Within PBE, a half-Heusler ScNiSb(110) slab (thickness t = 8.5 Å) is found to have an E_vac − E_VBM of 3.9 eV.